Calculated properties

The (001) surface of Ni2Cu in C2/c (10.1 Å film) was studied in HSE, where its calculated band gap Eg equals 0.00 eV.
K2MgH3F in Immm was studied in HISS, where its calculated band gap Eg equals 5.16 eV.
Within HSE, ordered CrIn2Se0.5S3.5 in Cm, monoclinic is found to have a calculated band gap Eg of 0.00 eV.
BeBaPH in P3m1, trigonal was studied in vdW-DF-cx, where its calculated band gap Eg equals 1.44 eV.
Within HISS, potassium hexafluoroarsenate(V) in C2/m, monoclinic is found to have a calculated band gap Eg of 9.56 eV.
Nb2In in P21/m was studied in r²SCAN, where its calculated band gap Eg equals 0.00 eV.
GaCu2Mn in Fm-3m, cubic was studied in GGA-PBEsol, where its calculated band gap Eg equals 0.00 eV.
Within HISS, an AgNbHf2(110) slab in P4/mmm, tetragonal (film thickness 9.5 Å) is found to have a calculated band gap Eg of 0.00 eV.
Within r²SCAN, GaCu3Ca2 in P6_3/mmc, hexagonal is found to have a calculated band gap Eg of 0.00 eV.
Within GGA-PBEsol, Fe2SrO6 in P-31m, trigonal (remark: not the ground state; doubtful: the gap is so narrow that the bands may be crossed or inverted) is found to have a calculated band gap Eg of 0.07 eV.
Within PBEsol+D3(BJ), a sheet of CdSbO2F in P21/m (1 layer) is found to have a calculated band gap Eg of 2.35 eV.
Zr2PdSi2 in Immm was studied in HSE, where its calculated band gap Eg equals 0.00 eV.
Within HSE, hexagonal perovskite Ta4Ba5O15 is found to have a calculated band gap Eg of 4.47 eV. When it is measured, the optical gap is 3.97 eV (hexagonal layered perovskite, powder, 298 K, UV-vis diffuse reflectance).
Within HSE, a ScRbTe2(11-20) slab in P6_3/mmc, hexagonal (film thickness 6.4 Å) is found to have a calculated band gap Eg of 1.71 eV.
Within HSE12s, CrAlZr6O2 in Amm2, orthorhombic is found to have a calculated band gap Eg of 0.00 eV.
Within GGA-PBEsol, a Mn2LaSiN(100) slab in Cmcm, orthorhombic (film thickness 7.6 Å) (remark: not the ground state) is found to have a calculated band gap Eg of 0.00 eV.
Within HSE, the (11-20) surface of hexagonal perovskite cesium trichlorovanadate(II) (film thickness 10.8 Å) (remark: not the ground state) is found to have a calculated band gap Eg of 2.73 eV.
Within HISS, WNbS3Se in Pm, monoclinic is found to have a calculated band gap Eg of 0.00 eV.
Sr2ZnPAs in Cmc21 was studied in GGA-PBEsol, where its calculated band gap Eg equals 0.53 eV.
Within DD-RSH-CAM, NaLi2Ba3SbBi2 in Amm2 is found to have a calculated band gap Eg of 1.07 eV.
Within r2SCAN+rVV10, NiCo2RhRu in Cm, monoclinic is found to have a calculated band gap Eg of 0.00 eV.
Within HSE12s+SOC, an Al4InN2P3(11-20) slab in R3m, rhombohedral (film thickness 3.6 Å) is found to have a calculated band gap Eg of 2.71 eV.
Within WC, a GaBa2AsP(100) slab in Pmmn, orthorhombic (film thickness 4.3 Å) is found to have a calculated band gap Eg of 0.00 eV.
Within HSE12s, a MnCrV4(110) slab in P4/mmm, tetragonal (film thickness 8.1 Å) is found to have a calculated band gap Eg of 0.00 eV.